Simulation summary

With HSE06 on r2SCAN geometries, we obtain for a Ga atom (bonded to 4 O and 1 H; to 5 O without the defect; 2.11 Å from the defect) at an O vacancy holding one H (charge +1; as H on metal; the missing O was bonded to 2 Ga and 1 Zn; nearest metals Ga at 1.7 Å, Ga at 2.2 Å, Zn at 2.7 Å, Ga at 2.9 Å and Ga at 3.5 Å) in amorphous indium gallium zinc oxide with an atomic ratio of In:Ga:Zn = 1:4:1 (remark: such values missed their lab check; a learned potential made the glass) a quadrupole coupling C_Q of ⁷¹Ga of -35.9 MHz.
With HSE06, we obtain for Au on Ti's site in rhombohedral BaTiO3 in R3m a distance from the Au atom to its nearest neighbour, O (charge +1) of 1.99 Å, a displacement of the Au atom from the lattice site (charge +1) of 0.20 Å, a distance from the Au atom to its nearest neighbour, O (charge -1) of 2.00 Å, a displacement of the Au atom from the lattice site (charge -1) of 0.17 Å, a distance from the Au atom to its nearest neighbour, O (charge -2) of 2.14 Å and a displacement of the Au atom from the lattice site (charge -2) of 0.12 Å.
With BEEF-vdW on rescaled rev-vdW-DF2 geometries, we obtain for Sc in place of one Pt atom 2.3 Å below the Pt(111) surface (remark: the same calculation in rev-vdW-DF2 missed its lab check on pure metals) a substitution energy (Sc taken from solid Sc, Pt returned to solid Pt) of -4.55 eV and a segregation energy (from the like site 4.6 Å deep, negative if this site is favored) of -0.36 eV.
Calculations on an H-occupied O vacancy in amorphous In-Sn oxide with In:Sn = 5:1 (charge state -1, H bonded to Sn (1.78 Å) and In (2.30 Å), closest O 2.47 Å away from H) with r2SCAN (remark: a learned potential made the glass; this method's wavenumbers just missed their lab check) yield a highest harmonic wavenumber of H of 1512 cm-1 and a Bader charge of H of -0.48 e.
Calculations on an In atom (bonded to 6 O; 3.93 Å from the defect) at an O vacancy (charge 0; the missing O was bonded to 3 Ga; nearest metals Ga at 1.5 Å, In at 2.2 Å, Ga at 2.8 Å, Ga at 2.9 Å and Ga at 3.4 Å) in amorphous indium gallium oxide with an atomic In:Ga ratio of 1:2 with r2SCAN (remark: not checked against measurements; a learned potential made the glass; with the core hole its sign may differ) yield an initial-state In 1s binding-energy shift (relative to its element's mean in the defect-free film) of -0.57 eV and an initial-state In 1s binding-energy shift (relative to the same atom without the defect) of -0.24 eV.
Calculations on Ti(C6H6)2 adsorbed on Si-terminated C54-TiSi2(111) precovered with 5.5 I per nm² (1.82 nm² cell) with rev-vdW-DF2 (remark: this method missed its lab check on clean surfaces) yield an adsorption energy (negative if bound) of -1.18 eV.
With r2SCAN+rVV10, we obtain for a free-standing (110) film of 9 cation layers cut from rock salt (Fm-3m) GaN (bare) (remark: not checked against measurements; it may have no barrier to the lower form; only metastable) a mean bond length in cation layer 1 (counted from the surface, mean of both faces) of 2.057 Å, a mean bond length in cation layer 2 (counted from the surface, mean of both faces) of 2.070 Å, a mean bond length in cation layer 3 (counted from the surface, mean of both faces) of 2.114 Å, a mean bond length in cation layer 4 (counted from the surface, mean of both faces) of 2.102 Å and a mean bond length in cation layer 5 (counted from the surface, mean of both faces) of 2.112 Å.
Calculations on the reaction NiCp(NO)* → Ni(Cp)* + NO* on Al/Ni-terminated NiAl(110) precovered with 22.4 Ni per nm² (surface cell area 0.94 nm²) with optB88-vdW//rev-vdW-DF2 (remark: the same calculation in rev-vdW-DF2 missed its lab check on clean surfaces' barriers; the surface itself rearranges; the layer rearranges into a higher form than its reference, and a lower one may exist; an adsorbed state may be short-lived) yield an activation barrier from the adsorbed reactant of 0.46 eV.